{"compound": "tetragonal Ga2InN4Sc", "space_group": "P-42m", "system": "+2% [100] uniaxial strain, lateral dimensions fixed", "method": "DFT (PBEsol)", "energy relative to the unstrained cell [meV/atom]": 3.069, "uniaxial stress, positive in tension [GPa]": 3.972}